Simulation summary

Formula, Space group, System, Theory, Remark, Result
NbVC2, R-3m, "neutral V vacancy, 28-atom cell", DFT-PBE, -, DOS within ~0.4 eV of EF 0.388 states/eV per atom
Si6GeC5, C2, -, GFN1-xTB (tight binding), doubtful: it relaxed to a cell whose proportions differ from the given one's by over 8%, DOS within ~0.4 eV of EF 0.225 states/eV per atom; mixing enthalpy with respect to Imm2 SiGe and Imm2 SiC 1.186 meV/atom
WReS4, C2/m, -, DFT (LDA), -, DOS within ~0.4 eV of EF 0.428 states/eV per atom
NbWTi2O8, Cm, "neutral F interstitial (F_i), calculated in a cell of 36 atoms", DFT-PBEsol, -, DOS within ~0.4 eV of EF 0.123 states/eV per atom
TiGeSi, F222, "Ga substituting for Ge, 1 in 12", DFT (LDA), -, DOS within ~0.4 eV of EF 0.399 states/eV per atom
RuMo3Si8, Cmmm, -, DFT-PBEsol, -, DOS within ~0.4 eV of EF 0.334 states/eV per atom
Hf3Zr2N5, C2/m, "neutral N vacancy (next to 3 Hf and 3 Zr), 30-atom cell", revPBE, -, DOS within ~0.4 eV of EF 0.326 states/eV per atom
TaNiSi, F-43m, "neutral Si-on-Ni antisite defect (Si_Ni), calculated in a cell of 24 atoms", DFT-PBEsol, -, DOS within ~0.4 eV of EF 0.562 states/eV per atom
1T-TaS2, P-3m1, -, PBE+D3(BJ), -, DOS within ~0.4 eV of EF 0.434 states/eV per atom
YRu3B2, P6/mmm, "C substituting for B (C_B), dopant: C, 25%", DFT (r2SCAN), -, DOS within ~0.4 eV of EF 0.576 states/eV per atom
CuFeSe2 (copper iron selenide), P4/nmm, -, DFT (r2SCAN), -, DOS within ~0.4 eV of EF 0.789 states/eV per atom
HfTi5N6, P2/m, -, LAK, -, DOS within ~0.4 eV of EF 0.394 states/eV per atom
Fe2AlB2 MAB phase, -, "C substituting for B (C_B), dopant: C, 10%", DFT (r2SCAN), -, DOS within ~0.4 eV of EF 0.220 states/eV per atom; spin polarization ratio near the Fermi energy -5.36 %; total spin magnetic moment of the cell 15.18 μ_B; largest local magnetic moment (spin contribution) 1.631 μ_B
HfZrGa, Ima2, -, DFT-PBEsol, -, DOS within ~0.4 eV of EF 0.955 states/eV per atom; mixing enthalpy with respect to I4/mcm Zr2Ga and I4/mcm Hf2Ga 2.675 meV/atom
TiGeS2Se2, -, sheet, DFT (LDA), -, DOS within ~0.4 eV of EF 0.251 states/eV per atom
PdTeSe, P3m1, "neutral missing Te atom (v_Te), calculated in a cell of 27 atoms", DFT-PBE, -, DOS within ~0.4 eV of EF 0.488 states/eV per atom
Ti6CN5, P2/m, -, DFT-PBEsol, -, DOS within ~0.4 eV of EF 0.388 states/eV per atom
TaMoS4, P-6m2, "Bi substituting for Ta (Bi_Ta), site fraction 1/4", DFT-PBE, doubtful, DOS within ~0.4 eV of EF 0.214 states/eV per atom
Hf3Nb3Al2C4, P-3m1, "Si substituting for C (next to 6 Nb), 1 in 12", DFT-PBE, -, DOS within ~0.4 eV of EF 0.323 states/eV per atom
TiAu2, I4/mmm, "Zr substituting for Ti (Zr_Ti), doped with 20% zirconium and biaxially strained by -0.8% in the (001) plane", DFT-PBE, -, DOS within ~0.4 eV of EF 0.591 states/eV per atom; spin polarization ratio near the Fermi energy 24.86 %; total spin magnetic moment of the cell 1.753 μ_B; largest local magnetic moment (spin contribution) 0.330 μ_B
GaPb3, P63/mmc, "neutral Pb-on-Ga antisite, 24-atom cell", DFT-PBE, -, DOS within ~0.4 eV of EF 0.561 states/eV per atom
9R lithium, R-3m, -, vdW-DF-cx, -, DOS within ~0.4 eV of EF 0.471 states/eV per atom
RuCoAl2, Fm-3m, "Sn substituting for Al (Sn_Al), site fraction 1/16", DFT-PBE, doubtful, DOS within ~0.4 eV of EF 0.435 states/eV per atom
Ru11Rh, Amm2, "neutral missing Ru atom (v_Ru) (site 8 of 8), calculated in a cell of 36 atoms", DFT (r2SCAN), -, DOS within ~0.4 eV of EF 0.867 states/eV per atom